First-principles data

Q: What does optB88-vdW//rev-vdW-DF2 give for Al(acac)(CH₃)₂ adsorbed on Al/Co-terminated CoAl(110) (acac: acetylacetonate) (remark: the same calculation in rev-vdW-DF2 missed its lab check on binding energies)?
A: The harmonic Gibbs free energy of adsorption at 10 Pa and 200 °C is -0.16 eV, the harmonic Gibbs free energy of adsorption at 10 Pa and 300 °C is 0.20 eV and the harmonic Gibbs free energy of adsorption at 10 Pa and 400 °C is 0.56 eV.

Q: What does r2SCAN meta-GGA give for N on O's site next to N on O's site in alpha-Al2O3 (space group R-3c) (charge +2, C1 symmetry, local vibrational mode: the only one, mainly a stretch of N-N) (remark: its lab check passed, but had no case like this)?
A: The harmonic isotopic shift on replacing both ¹⁴N atoms of the defect with ¹⁵N is -45.6 cm^-1.

Q: What does HSE06 hybrid DFT give for an O vacancy with 2 N in place of 2 O beside it near the interface of amorphous HfO2 on amorphous InGa3Zn2O8 (0.7 Å into the amorphous InGa3Zn2O8 from interface 1) (remark: one site in one model)?
A: The total spin moment in charge state -2 is 0.00 μB.

Q: What does r²SCAN+rVV10 give for the reaction OH(surface) + HF(g) → F(surface) + H2O(g) on hydroxyl-terminated monoclinic-phase HfO₂(1̄11) carrying 2.3 singly coordinated and 2.3 bridging OH groups per nm², after 1.5 OH groups per nm² were each replaced by one F (periodic surface cell, 1.31 nm² in area) (remark: not checked against measurements)?
A: The mean reaction energy between zero coverage and this coverage is -0.58 eV and the avg. reaction energy, initial coverage 0.8 nm⁻², final coverage as stated is -0.56 eV.

Q: What does r2SCAN meta-GGA give for Gd,Ta-codoped polar orthorhombic HfO₂ (Pca2₁) with 3.12% Gd and 3.12% Ta on the cation sites (0 GPa, one Hf₃₀GdTaO₆₄ quasirandom supercell, lowest of the unconstrained ferroelectric switching paths found, 32 formula units) (remark: not checked against measurements)?
A: The ferroelectric switching barrier is 62.7 meV per formula unit.

Q: What does ωB97X-D3(BJ) give for gaseous SiHF⁺ (doublet, cation of: fluorosilylene)?
A: The ZPE is 0.231 eV.

Q: What does dielectric-dependent range-separated hybrid r²SCAN give for an adatom of Pd on free-standing monolayer h-BN (remark: the conduction band edge is a weakly bound state; such values missed their lab check)?
A: The donor ionization energy (1+/0) is 6.15 eV and the Ec − ε(0/1-) is 1.26 eV.

Task: estimate the HSE06 on r²SCAN+rVV10 geometries result for a polar o-phase (Pca21) Hf₀.₅Zr₀.₅O₂ (001) film with 6 layers of metal ions and vacuum on both sides (polar axis c, Hf and Zr in alternate planes, with 2 × (OH⁻ added on the positive face and H⁺ added on the negative face) per 26 Å² cell, faces named by its polarization as cut) (remark: not checked against measurements; the film left that phase as it relaxed, and what it became depends on the search; sensitive to the arrangement of H).
Answer: vacuum level of the positively polarized surface relative to the negatively polarized surface 0.00 eV

Q: What does RPBE give for H at the coincidence interface of Ru(0001) with TiN(001) (one solute atom per 1.01 nm², matched at 16:11 surface cells, rotated by 4.3°, TiN strained by 3.1% and -0.2%) (remark: the same calculation in r2SCAN missed its lab check; an idealized interface, with no sites tried inside the TiN)?
A: The change in ideal work of separation per segregant atom, Rice-Wang thermodynamic model, segregant on the TiN fracture surface (negative if embrittling) is 0.16 eV.

Q: What does LAK on r²SCAN geometries give for an O atom (bonded to 4 Zn at 1.94 to 2.21 Å) in non-crystalline Ga-Zn oxide of metal composition Ga:Zn = 1:5 (defect-free, melt-quenched sample 2) (remark: such values missed their lab check; a learned potential made the glass)?
A: The ¹⁷O quadrupole coupling constant (C_Q) is 2.29 MHz.

Q: What does RPBE//rev-vdW-DF2 give for Mo(PhMe)2 adsorbed on Mo(110) (remark: the same calculation in rev-vdW-DF2 missed its lab check)?
A: The binding energy to the surface (negative if bound) is 0.04 eV and the formation energy E_f with respect to solid molybdenum and gaseous CH₄ and H₂ is 17.25 eV.

Task: estimate the r²SCAN+rVV10 result for tetragonal P42/nmc ZrO₂ with Sc substituting 6.25% of the cation sites and charge-compensating vacancies on 1.56% of the O sites (epitaxially strained to the (001) plane of the polar phase at +1% biaxial strain, in its own lowest-energy orientation, single Zr₃₀Sc₂O₆₃ SQS) (remark: not checked against measurements).
Answer: one third of the trace of the optical dielectric tensor 5.01